First-principles data

We ran r2SCAN meta-GGA on an O atom (bonded to 1 In and 2 Zn; to 2 In and 2 Zn without the defect; 3.93 Å from the defect) at an O vacancy holding one H (charge -1; as H on metal; the missing O was bonded to 1 In and 3 Zn; nearest metals Zn at 1.3 Å, In at 2.0 Å, Zn at 2.1 Å, Zn at 2.3 Å and Zn at 3.1 Å) in amorphous In-Zn oxide (In:Zn = 1:3) (remark: not checked against measurements; a learned potential made the glass; it may ionize in a larger cell; metals trap two of the electrons, and in HSE06 such forms are almost never as stable as charge +1; without the cell's charged background, about 0.2 eV higher per unit of positive charge; with the core hole its sign may differ) and found that its initial-state oxygen 1s core-electron binding energy minus its mean value in the film without defects is -0.14 eV and its initial-state contribution to the O 1s binding energy shift, referenced to the same atom with no defect present is -0.45 eV.
We ran r2SCAN+rVV10 on the reaction H2(g) + C2H5* → H* + C2H6(g) (exchange with a surface group; the molecule's H atom bonds to the surface group's C atom, and the rest of the molecule stays on the surface) at a surface Al atom on otherwise clean AlN(10-10) (a neighbouring N bears H, 1.23 nm² cell) (remark: not checked against measurements) and found that its adsorption energy before reaction (negative if bound) is -0.29 eV, its E$_{rxn}$ (separated products vs. separated reactants) is -0.10 eV, its energy of the adsorbed products relative to the separated reactants, before desorption is -0.59 eV and its E$_{des}$ of the gaseous product is 0.49 eV.
When an ordered monolayer of the amine C10H6F17N (R-NH2 → RNH2*, R = 1H,1H,2H,2H-perfluorodecyl) on clean Cu(110) single-crystal surface (molecular coverage 2.79 nm⁻², 1 per periodic cell) is calculated with BEEF-vdW on rev-vdW-DF2 geometries (remark: not checked against measurements; a thicker slab binds a little more weakly), the monolayer formation energy per molecule from the uncoated substrate and the vapor (negative values favorable) is -1.32 eV.
We ran HSE06 hybrid DFT on oxygen vacancy near the a-Y$_2$O$_3$/a-SiO$_2$ interface (mixed Si/Y coordination (2 Si, 1 Y), 1.3 Å inside a-SiO$_2$ from interface 1) (remark: one site in one model; a metastable level; includes a wider rearrangement of the stack; not converged with the cell's size; this method missed its lab check; includes rebonding) and found that its energy of the vertical +1 → +2 charge transition level measured from the valence band edge of amorphous Y$_2$O$_3$ is 0.20 eV, its E$_{relax}$ after vertical transition (+1 → +2) is 2.63 eV and its mass-weighted distortion ΔQ (+2/+1) is 9.1 amu^½ Å.
When a pair made of substitutional Ta on the Hf site and substitutional Sr on the Hf site in ferroelectric orthorhombic HfO$_2$ (most stable geometry for each charge state) is calculated with DD-r2SCAN (remark: not checked against measurements), the lowest diagonal component of the elastic dipole tensor in its principal axes, for charge state -1 and a Fermi level at the valence band edge (positive if it swells the crystal) is 12.2 eV, the middle eigenvalue of the elastic dipole tensor, charge state -1, E$_F$ at the valence band maximum (positive for lattice expansion) is 13.7 eV and the largest principal value of the elastic dipole tensor in charge state -1 with the Fermi level at the VBM (positive for lattice expansion) is 21.9 eV.
When nitrogen substituting for oxygen together with added hydrogen near the amorphous Al$_2$O$_3$/amorphous InGaZnO$_4$ interface (distance from interface 1 into the amorphous InGaZnO$_4$: 6.5 Å) is calculated with r2SCAN meta-GGA (remark: one site in one model; the passivant doesn't stay bonded at the defect; includes a wider rearrangement of the stack; not checked against measurements), the hydrogen binding energy with respect to interstitial H 4.7 Å into amorphous InGaZnO$_4$ (positive = bound), Fermi level at the conduction-band minimum of amorphous InGaZnO$_4$ is -0.05 eV.
When a Si dangling bond (backed by three O) with added NH2 near the interface of SiO2 on Si(110) (4.3 Å into the amorphous SiO2 from interface 2) is calculated with HSE06 hybrid DFT (remark: one site in one model; shallow levels aren't counted; a lower structure may be missing), the most stable charge state over the full Si bandgap is 0.00 e.
When a Ga atom (bonded to 5 O at 1.90 to 2.03 Å) (the lower in coupling of 2 such) in non-crystalline In-Ga oxide of metal composition In:Ga = 1:5 (sample 3, generated by quenching, no defect introduced) is calculated with LAK on r2SCAN geometries (remark: such values missed their lab check; a learned potential made the glass), the quadrupole interaction constant C_Q of the ⁷¹Ga nucleus is -17.6 MHz.
We ran ωB97M-V//r2SCAN+rVV10 on the reaction Al(OH)2* + F* → Al vacancy + AlF(OH)2(g) at a top Al atom (originally bonded to 3 F and 3 O) on fluorinated (0001)-oriented alpha-phase Al$_2$O$_3$, fluorine areal density 10.2×10¹⁴ cm⁻² (rebuilt surface structure, A$_{cell}$ = 1.37 nm²) (remark: not checked against measurements; the surface has many rebuilt forms, and lower ones may exist) and found that its E$_{des}$ of the etch product is 5.70 eV.
When substitutional Cr on the Ge site in rutile GeO$_2$ (most stable geometry for each charge state) is calculated with HSE06 hybrid DFT (remark: not checked against measurements), the charge-state transition level (+/0) referenced to the VBM is 0.21 eV, the pressure coefficient of the (+1/0) charge transition level with respect to the valence band edge is 2 meV/GPa and the pressure coefficient of E$_C$ − ε(+1/0) is 51 meV/GPa.
When a pair made of substitutional Si on the Ga site and substitutional O on the P site in zinc-blende GaP (F$\bar{4}$3m, No. 216) (charge -1, spin 1/2, about C1 symmetry, nucleus: Ga with 3 P at 2.42 to 2.57 Å and 1 Ga at 2.81 Å, 2.81 Å from the atom with the most spin) is calculated with PBEsol on HSE06 geometries (remark: this charge is never the stable one; the isotropic part lacks core polarization), the isotropic hf interaction constant a of ⁶⁹Ga is 1441 MHz and the Ga-69 dipolar hyperfine constant A$_{dip}$ (A∥ = A$_{iso}$ + 2A_dip) is 12.3 MHz.
We ran DD-r2SCAN on a pair made of an interstitial Li atom and substitutional C on the O site in quartz (SiO$_2$) (P3$_2$21, No. 154) (net magnetization 2 μB (q = +1), 1 μB (q = 0), metastable geometry for q = +1) (remark: the pair isn't bound at some charges; such values missed their lab check) and found that its classical (Franck-Condon) emission energy for radiative electron capture at charge +1 is 5.38 eV, its vertical optical transition energy for electron ionization at q = 0 is 8.50 eV, its vertical optical emission energy, defect to valence band, charge 0 before capture is 2.08 eV and its vertical photoionization energy for hole emission from charge state +1 is 5.20 eV.
We ran r2SCAN+rVV10 on the reaction H2(g) + CH3* → H* + CH4(g) (exchange with a surface group; the molecule's H atom bonds to the surface group's C atom, and the rest of the molecule stays on the surface) at a surface Al atom on otherwise bare AlSb(110) (neighbouring Sb capped by H, 1.61 nm² simulation cell) (remark: not checked against measurements) and found that its adsorption energy before reaction (negative if bound) is -0.09 eV, its E$_{rxn}$ (separated products vs. separated reactants) is 0.10 eV, its E$_{rxn}$ at the most stable site found (separated products vs. separated reactants) is -0.18 eV, its energy of the adsorbed products relative to the separated reactants, before desorption is -0.11 eV and its E$_{des}$ of the gaseous product is 0.21 eV.
When an interstitial Ag atom in Dy$_2$O$_3$ (Ia$\bar{3}$, No. 206) is calculated with r2SCAN meta-GGA (remark: the spin is unsure; a lower state may be missing; 4f moments left out), the number of unpaired electrons per defect of charge +3 is 2, the number of unpaired electrons per defect of charge +2 is 1, the number of unpaired electrons per defect of charge +1 is 0.0, the local magnetic moment on the Ag atom in charge state +3, within its PAW sphere is 0.49 μB and the local magnetic moment on the Ag atom in charge state +2, within its PAW sphere is 0.30 μB.
We ran TASK on interstitially incorporated C close to where the SiO$_2$ film meets the 4H-SiC(11$\bar{2}$0) substrate (interface 2, site 0.7 Å inside 4H-SiC, bonding (1C, 3Si) at +2 and (1C, 3Si) at -2) (remark: one site in one model; includes a wider rearrangement of the stack; the defect moves or rebonds away from this site; not converged with the cell's size; the same calculation in HSE06 missed its lab check) and found that its effective electron correlation energy, U_eff, of the defect in charge state -1 is -0.78 eV.
We ran PBEsol on r2SCAN geometries on Ag diffusion by exchange with a vacancy in Hf (P6$_3$/mmc, No. 194) (substitutional on the Hf site, paired with V_Hf) (remark: the same calculation in r2SCAN missed its lab check on differences between solutes) and found that its intrinsic diffusion activation energy (equilibrium vacancies) is 3.13 eV and its diffusion activation energy at constant vacancy concentration is 0.78 eV.
We ran binary-encounter-Bethe (BEB) theory on G0W0 levels//ωB97X-D3(BJ) on gaseous AlMe3(NH3) (name: amminetrimethylaluminium) (remark: this method missed its lab check) and found that its maximum total electron ionization cross section σ$_{max}$ is 17.1 Å².
We ran r2SCAN with semicore states on a Ga atom (bonded to 5 O at 1.82 to 2.29 Å) in amorphous In-Ga-Zn-O (In:Ga:Zn = 3:1:1) (sample 8, generated by quenching, no defect introduced) (remark: such values missed their lab check; a learned potential made the glass; the sign means little, as η is near 1) and found that its quadrupole interaction constant C_Q of the ⁷¹Ga nucleus is -19.8 MHz.
We ran r2SCAN+rVV10 on N$_2$O on the clean bixbyite Y$_2$O$_3$(111) surface (coverage 0.52 × 10¹⁴ cm⁻², molecular state) and found that its shortest adsorbate–surface O–Y distance is 2.82 Å, its largest-magnitude change in N-O bond length on adsorption (signed) is 0.018 Å and its largest N-N bond length change upon adsorption is -0.009 Å.
When an O atom (bonded to 1 Si at 1.61 Å and 1 Zr at 1.97 Å with an angle of 125°; 5.1 Å from the defect's centre; 2.2 Å into the amorphous SiO2 from the SiO2/Hf0.5Zr0.5O2 interface nearest the channel's lower face) at interstitial H (charge -1; 1.8 Å into the amorphous SiO2 from the SiO2/Hf0.5Zr0.5O2 interface nearest the channel's lower face) in a stack of Si(001)/SiO$_2$/Hf$_{0.5}$Zr$_{0.5}$O$_2$ stack is calculated with PBEsol ΔSCF on HSE06 geometries (remark: atoms' shifts narrowly missed their lab check; one small model of the interface), the O 1s CLS vs. the average BE in the interior of the defect-free a-SiO$_2$ layer atop the channel is -1.76 eV, the initial-state contribution to the O 1s core-level shift, referenced to the mean line in the defect-free amorphous SiO$_2$ on the channel's upper face is -1.04 eV and the ΔE$_{FS}$(O 1s) relative to the mean line in defect-free amorphous SiO$_2$ on the channel's upper face is -0.72 eV.
When substitutional Co on the Ti site in rutile TiO$_2$ (P4$_2$/mnm, No. 136) (spin-polarized, total moment 3 μB at charge state +2 and 2 μB at charge state +1) is calculated with HSE06 hybrid DFT (remark: the same atoms are lower as another defect; one charge is never the lowest (negative U); depends on the cell's size; from an extrapolated curve; such values missed their lab check), the reorganization energy in charge state +2, from the optimized geometry of charge state +1 is 1.01 eV and the Huang–Rhys factor for lattice relaxation after the charge-state change +1 → +2, evaluated in charge state +2 is 38.
When the second intermediate in the aqueous oxidation of the Si-P bond of SiH2(OH)-PH2 (a cluster model of phosphorus-doped silicon) by H2O2 (3 further explicit waters, etchant at 1 mol/L, multistep oxidation; at this point: adduct) is calculated with ωB97M-V/SMD//B3LYP-D4, the IAO atomic charge on the departing P atom is -0.17 e.
When a pair made of a vacant N site and substitutional Ca on the Ga site in wurtzite GaN (P6$_3$mc, No. 186) (most stable geometry for each charge state) is calculated with HSE06 hybrid DFT (remark: not checked against measurements), the formation energy change ΔE$_{form}$ of the defect in charge state 0 for a -1.5% hydrostatic change in cell volume is 122 meV, the formation energy change ΔE$_{form}$ of the defect in charge state 0 for a +1.5% hydrostatic change in cell volume is -133 meV, the formation energy at -2% (001) biaxial strain relative to the unstrained crystal, q = 0 is 290 meV, the formation energy at +2% (001) biaxial strain relative to the unstrained crystal, q = 0 is -378 meV, the formation energy at -1% strain under [100] uniaxial stress relative to the unstrained crystal, charge state 0, energetically most favourable orientation is 18 meV and the formation energy at +1% strain under [100] uniaxial stress relative to the unstrained crystal, charge state 0, energetically most favourable orientation is -76 meV.
We ran harmonic transition-state theory on RPBE//rev-vdW-DF2 on the reaction Ta(NH3)Cp2* → Ta(NH2)Cp2* + H* on N-terminated ε-TaN(10-11) and found that its log10 k$_{fwd}$ (s⁻¹) at 200 °C is 4.7, its log10 k$_{fwd}$ (s⁻¹) at 300 °C is 6.1, its log10 k$_{fwd}$ (s⁻¹) at 400 °C is 7.1 and its log10(k$_{rev}$/s⁻¹) at 300 °C, per site at unit coverages is -10.4.
We ran DD-PBE0 on HSE06 geometries on a pair made of substitutional Y on the Zr site and substitutional F on the O site in zircon (ZrSiO$_4$) (charge +1, spin 1/2, about C1 symmetry, nucleus: Y with 7 O at 2.15 to 2.62 Å and 1 F at 2.34 Å, part of the defect, 2.62 Å from the atom with the most spin) (remark: the isotropic part lacks core polarization) and found that its A$_{iso}$(⁸⁹Y) is 3.87 MHz and its Y-89 axial HFCC b (A∥ = a$_{iso}$ + 2b) is -1.08 MHz.
We ran r2SCAN with semicore states on an O atom (bonded to 3 In and 1 Ga at 1.92 to 2.42 Å) in amorphous In-Ga oxide (In:Ga = 2:1) (defect-free, quenched sample 7) (remark: such values missed their lab check; a learned potential made the glass; the sign means little, as η is near 1) and found that its ¹⁷O quadrupolar coupling constant C_Q is 2.05 MHz.
We ran r2SCAN meta-GGA on Ni substituting for Ti at the coherent interface of C54 TiSi2(001) with O-terminated α-quartz SiO2(0001) (substituting for Ti 1.3 Å from the interface plane, one solute atom per 0.59 nm², matched at 1:1 surface cells, rotated by 0.1°, SiO2 strained by -2.9% and -3.4%, with a the shortest axis and c the longest) (remark: not checked against measurements; an idealized interface, with no sites tried inside the SiO2) and found that its solute segregation energy, referenced to a substitutional site in bulk TiSi$_2$ (negative values favour segregation) is -1.38 eV.
We ran HSE06 hybrid DFT on substitutional Ge on the La site in A-La$_2$O$_3$ (spin-polarized, total moment 0 μB at charge state -1 and 1 μB at charge state -2) (remark: one charge is never the lowest (negative U); one vibration describes it poorly; from an extrapolated curve; such barriers missed their lab check, and real ones can be far lower) and found that its classical electron-capture energy barrier from the crossing of the configuration-coordinate curves, initial charge -1 is 0.43 eV and its ΔE$_b$ for e⁻ capture (Marcus), initial charge state -1 is 0.29 eV.
When the transition state of the gas-phase abstraction Ru(EtCp)(dmpd) + F → Ru(cyclo[C(CHCH3)CHCHCHCH])(dmpd) + HF (doublet path; dmpd: 2,4-dimethylpentadienyl) is calculated with ωB97X-D3(BJ), the magnitude of the imaginary wavenumber is 1449 cm-1, the Ru–F bond length (additional bond between the reactants) is 2.77 Å, the Mayer bond order of the additional Ru–F bond between the two reactants is 0.22, the Hirshfeld group charge Q of the atoms originating from the first reactant is 0.35 e and the summed atomic spin populations Σρ_spin of the reactant 1 fragment is 0.89.
We ran r2SCAN molecular dynamics on the recoil ejection of F from the surface of Cl-passivated Si(111) (one Cl per top-layer Si) after substitution of F for Cl at 0.9 nm⁻² (outward normal impulse on the fluorine atom, bound to 1 surface silicon atom and recessed 0.46 Å from the highest atom, 1.15 nm² simulation cell at 0 K) (remark: not checked against measurements) and found that its estimated outward kinetic energy of the ejected F atom after a recoil of 6.7 eV is 0.13 eV and its estimated outward kinetic energy of the ejected F atom after a recoil of 8.328 eV is 2.07 eV.
We ran B3LYP-D4/C-PCM on the second intermediate in the aqueous cleavage of the Ge-Ge bond of Ge(OH)3-GeH3 (a cluster model of germanium) by water (helped by H3PO4) (3 further explicit waters, etchant at 1 mol/L, associative path; at this point: adduct) and found that its length of the Ge–Ge bond to the leaving group is 2.464 Å.
When Cl on O's site in amorphous In-Ga-Zn oxide (In:Ga:Zn = 1:4:1) (Fermi level at the conduction band minimum, against ½Cl2 and ½O2) is calculated with r2SCAN meta-GGA (remark: a learned potential made the glass; not checked against measurements), the std. dev. of formation energy over sites, q = +1 is 0.49 eV.